Calculated properties

* RuAl6Si2 [P-62m]: HSE electronic density of states near the Fermi level (within about 0.2 eV) 0.233 states/eV per atom
* Fe11Si [C2/m, No. 12], Os_Fe center (site 1 of 5), site fraction 1/33: r²SCAN a-axis length 4.049 Å, lattice parameter b 12.18 Å, unit-cell edge length c 5.702 Å, avg. dopant–NN distance (8 neighbors) 2.528 Å, per-atom volume change ΔV/V_0 1.198 %
* 1T-titanium(IV) sulfide: rev-vdW-DF2 electronic density of states near the Fermi level (within about 0.4 eV) 0.259 states/eV per atom, largest normal-mode wavenumber at the simulation cell's Brillouin-zone center 367.9 cm^-1
* orthorhombic tungstic oxide [Pbcn, No. 60], vanadium atom occupying a W lattice site, site fraction 1/8: HSE (remark: doubtful) net magnetic moment of the simulation cell (spin only) 0.000 Bohr magnetons, largest local spin magnetic moment μ_spin 0.004 Bohr magnetons
* InZnLa [P63mc, No. 186]: r²SCAN a-axis length 4.774 Å, unit-cell edge length c 7.842 Å
* BaSF [C2/m, No. 12], Cs_Ba center, site fraction 1/8: r²SCAN a-axis length 6.211 Å, lattice parameter b 6.341 Å, unit-cell edge length c 7.394 Å, avg. dopant–NN distance (4 neighbors) 2.974 Å, per-atom volume change ΔV/V_0 3.319 %
* AlGaO3 [Cm, No. 8], neutral V_Al center (site 3 of 3), calculated in a cell of 30 atoms: HLE16 net magnetic moment of the simulation cell (spin only) 3 Bohr magnetons, largest local spin magnetic moment μ_spin 0.687 Bohr magnetons
* Zn2Ir2B [P4/mbm, No. 127], (100) face, thickness t = 11.3 Å: HSE calculated band gap 0.00 eV